Within HSE06-D3(BJ)//r2SCAN+rVV10 with a CCSD(T) cluster correction, the etch step (*Si)3SiCl + H2O(g) → (*Si)2SiCl(OH) + *SiH (H2O breaking the Si-Si back bond) on Si(111) with a single chlorine atom chemisorbed on each first-layer silicon atom (1.15 nm² slab model) (remark: r2SCAN+rVV10 missed its lab check on barriers) is found to have a barrier height ΔE‡ above the adsorbed pre-reaction complex of 2.50 eV, a transition-state energy relative to the separated reactants of 2.41 eV, an Ea,rev of 1.91 eV and an overall forward barrier (maximum energy rise between any two states in reaction order) of 2.50 eV.
The reaction SiH2Cl2(g) → SiHCl2* + H* (dissociative adsorption; SiHCl2 goes to the B atom and H to the Ge atom) at the two atoms of one dimer (bare Ge and bare B) on clean Ge(001)-(2×1) (lateral cell area of 2.56 nm²) was studied in RPBE//r2SCAN+rVV10 (remark: r2SCAN+rVV10 missed its lab check on barriers; a higher saddle may lie on the way; one fragment hasn't reached its own site; the saddle covers only a later part of the step), where its activation energy relative to the initial point of the path equals 0.45 eV and its transition-state energy relative to the separated reactants equals 0.36 eV.